[r2SCAN] monoclinic HfO₂, interstitial C atom (Cᵢ), net magnetization 0 μB (q = 0), 1 μB (q = -1), metastable geometry for q = -1 (remark: a lower electronic state was found; one charge is never the lowest (negative U); the host also self-traps holes; such energies were too low in their lab check): photon energy of vertical emission on hole capture at charge -1, if radiative = 1.77 eV